{"formula": "(001) SnF4 surface", "case": "reaction Sn(CH3COO)* + 3 F* → Sn vacancy + SnF3(CH3COO)(g) at a top Sn atom (originally bonded to 6 F), 1.65 nm² cell", "xc": "rev-vdW-DF2//r2SCAN+rVV10", "remark": "not checked against measurements", "desorption energy of the etch product [eV]": 3.31}
{"formula": "(111) SrF2 surface", "case": "reaction Sr(CF3COO)2* → Sr vacancy + Sr(CF3COO)2(g) at a top Sr atom (originally bonded to 7 F), 1.29 nm² cell", "xc": "RPBE//r2SCAN+rVV10", "remark": "not checked against measurements", "desorption energy of the etch product [eV]": 3.46}